Compound, Case, Method, Remark, Result
the bcc W(110) / C11b MoSi2(110) junction, "listed from the bottom up, matched at 10:4 surface cells, strained by up to 0.6%, each crystal's close-packed rows turned from the last one's by 4°", r2SCAN meta-GGA, an idealized interface, net Bader charge per area of the lower W 1.4 e/nm²; net Bader charge per area of the upper MoSi2 -1.4 e/nm²
bcc tungsten (110) junction with a 11-atomic-plane N-terminated rock-salt TiN(111) liner, "listed from the bottom up, matched at 10:9:10 surface cells, strained by up to 1.3%, close-packed rows parallel", r2SCAN meta-GGA, an idealized interface, net Bader charge per area of the lower W 10.8 e/nm²; net Bader charge per area of the TiN -21.6 e/nm²; net Bader charge per area of the upper W 10.8 e/nm²
bcc W(110) / Si-terminated fluorite NiSi2(111) junction, "listed from the bottom up, matched at 15:8 surface cells, strained by up to 2%, each crystal's close-packed rows turned from the last one's by 5°", r2SCAN meta-GGA, an idealized interface, net Bader charge per area of the lower W 1.9 e/nm²; net Bader charge per area of the upper NiSi2 -1.9 e/nm²
bcc W(110) / one sheet of 2H-TaS2 / bcc W(110) junction, "listed from the bottom up, matched at 11:8:11 surface cells, strained by up to 2%, each crystal's close-packed rows turned from the last one's by 11° then 11°, taking the sheet's zigzag rows", r2SCAN+rVV10, an idealized interface, net Bader charge per area of the lower W 3.4 e/nm²; net Bader charge per area of the 2H-TaS2 -6.9 e/nm²; net Bader charge per area of the upper W 3.4 e/nm²
bcc W(110) / L10 TiAl(101) junction, "listed from the bottom up, matched at 12:6 surface cells, strained by up to 2.4%, close-packed rows parallel", r2SCAN meta-GGA, an idealized interface, net Bader charge per area of the lower W -7.1 e/nm²; net Bader charge per area of the upper TiAl 7.1 e/nm²
bcc W(110) / C54 TiSi2(001) junction, "listed from the bottom up, matched at 11:4 surface cells, strained by up to 1.7%, each crystal's close-packed rows turned from the last one's by 12°, with a the shortest axis and c the longest", r2SCAN meta-GGA, an idealized interface, net Bader charge per area of the lower W -0.1 e/nm²; net Bader charge per area of the upper TiSi2 0.1 e/nm²